| compound | symmetry | method | average voltage for full Li extraction [V] |
|---|---|---|---|
| LiV<sub>2</sub>F<sub>7</sub> | #15 | r2SCAN+U | 4.48 |
| LiCuVF7 | C2 | r2SCAN+U | 5.05 |